DFT results

| Formula | System | Method | Remark | Activation barrier from the separately adsorbed reactants [eV] |
|---|---|---|---|---|
| the reaction Rh(CH2CHCH2)3* + H* → Rh(CH2CHCH2)2* + CH3CHCH2* on Rh(211) precovered with 11.2 H per nm² | 1.78 nm² cell | RPBE//rev-vdW-DF2 | a lower path, on which other bonds change too, may exist; the barrier may be too low, as DFT didn't follow the whole path | 0.71 |
| reaction Ir(CH2CHCHCH2)(Cp)* + O* → Ir(cyclo[CCHCHCHCH])(CH2CHCHCH2)* + OH* on Ir(100) | - | r2SCAN+rVV10//rev-vdW-DF2 | the same calculation in rev-vdW-DF2 missed its lab check | 0.14 |
| the reaction NiCl2* + B* → NiCl* + BCl* on Ni(111) | - | optB88-vdW//rev-vdW-DF2 | the same calculation in rev-vdW-DF2 missed its lab check; the saddle is only one stage's, and another may be higher; a lower path, on which other bonds change too, may exist; DFT didn't follow the whole path | 0.48 |
| the reaction cyclo[C(CH2O)CHCHCHCH]* + O* → cyclo[C(CHO)CHCHCHCH]* + OH* on Pt(111) | - | rev-vdW-DF2 | this method missed its lab check | 1.18 |
| reaction MoHCp(CO)3* + O* → MoH(cyclo[CCHCHCHCH])(CO)3* + OH* on Mo(110) precovered with 11.4 O per nm² | surface cell area 1.75 nm² | RPBE//rev-vdW-DF2 | a bond is so stretched that an adsorbate may be little more than its pieces; it may split as it lands; the layer rearranges into a lower form than its reference; the layer has a lower arrangement that the search missed; the barrier may be far too high, as the path may not begin at the reactant's lowest pose; the layer rearranges into a higher form than its reference, and a lower one may exist | 2.79 |
| reaction ZrCpCl3* + Si* → ZrCpCl2* + SiCl* on Si-terminated ZrSi2(021) (axes c < a < b) | - | r2SCAN+rVV10//rev-vdW-DF2 | the same calculation in rev-vdW-DF2 missed its lab check | 0.60 |
| the reaction AlH(CH3)2* + RuF5* → AlH(CH3)2F* + RuF4* on Al/Ru-terminated RuAl(110) | - | rev-vdW-DF2 | this method missed its lab check; close to its periodic image, so may depend on the cell's size; only an estimate, as no saddle converged | 0.97 |
| the reaction HfCp(NH)Cl2* + H* → HfCp(NH)Cl* + HCl* on Hf/N-terminated HfN(100) | - | rev-vdW-DF2 | this method missed its lab check; the surface itself rearranges; freeing the products takes more than this barrier; only an estimate, as no saddle converged; a reactant or product has no intact minimum | 2.12 |
| reaction Mo(N(CH3)2)4* + H* → Mo(N(CH3)2)3* + HN(CH3)2* on Si-terminated Mo5Si3(110) | - | rev-vdW-DF2 | this method missed its lab check; a lower path, on which other bonds change too, may exist; a much lower path may exist | 1.98 |
| the reaction Al(CH3CH(CH2)CH3)2* + ZrI4* → Al(CH3CH(CH2)CH3)2I* + ZrI3* on Al-terminated D023-ZrAl3(110) | - | rev-vdW-DF2 | this method missed its lab check; close to its periodic image, so may depend on the cell's size | 0.61 |
| reaction Ru(dmpd)2* + O* → Ru(dmpd)* + CH3C(CH2)CHC(CH3)CH2O* on Ru(0001) precovered with 5.0 O per nm² | 1.59 nm² cell, dmpd: 2,4-dimethylpentadienyl | rev-vdW-DF2 | this method missed its lab check on clean surfaces' barriers; the barrier may be far too high, as the path may not begin at the reactant's lowest pose; the path may rise further; only an estimate, as no saddle converged | 1.08 |
| the reaction RuF5* + H* → RuF4* + HF* on Ru/Si-terminated CsCl-type RuSi(110) precovered with 10.3 H per nm² | 0.97 nm² cell | optB88-vdW//rev-vdW-DF2 | the same calculation in rev-vdW-DF2 missed its lab check on clean surfaces' barriers; the layer rearranges into a higher form than its reference, and a lower one may exist; it may split as it lands; an adsorbed state may be short-lived; the barrier may be far too high, as the path may not begin at the reactant's lowest pose; the surface itself rearranges; a lower path, on which other bonds change too, may exist | 2.79 |
| reaction TiCpCl3* + H* → TiCpCl2* + HCl* on N/Ti-terminated TiN(100) | - | RPBE//rev-vdW-DF2 | an adsorbed state has a lower form, perhaps behind a barrier; only an estimate, as no saddle converged; a reactant or product has no intact minimum | 0.73 |
| reaction NbI5* + H* → NbI4* + HI* on Si-terminated NbSi2(10-12) precovered with 9.8 H per nm² | surface cell area 1.53 nm² | optB88-vdW//rev-vdW-DF2 | the same calculation in rev-vdW-DF2 missed its lab check on clean surfaces' barriers; the surface itself rearranges; the layer rearranges into a higher form than its reference, and a lower one may exist; the barrier may be too high, as the path starts above the reactants' lowest state | 1.83 |
| reaction Ti(N(CH3)2)2Cl2* + H* → Ti(N(CH3)2)Cl2* + HN(CH3)2* on Al-terminated Al3Ti(110) precovered with 17.1 H per nm² | surface cell area 1.4 nm² | optB88-vdW//rev-vdW-DF2 | the same calculation in rev-vdW-DF2 missed its lab check on clean surfaces' barriers; the layer rearranges into a higher form than its reference, and a lower one may exist; the surface itself rearranges; the search may have missed a lower arrangement of the layer | 1.43 |
| reaction Ni(dmap)2* + H* → Ni(dmap)* + Hdmap* on Ni/Si-terminated NiSi(111) precovered with 2.6 H per nm² | 1.54 nm² cell, Hdmap: 1-dimethylamino-2-propanol, dmap: 1-dimethylamino-2-propoxide | RPBE//rev-vdW-DF2 | the layer rearranges into a higher form than its reference, and a lower one may exist; the barrier may be far too high, as the path may not begin at the reactant's lowest pose; the barrier may be too low, as DFT didn't follow the whole path | 2.63 |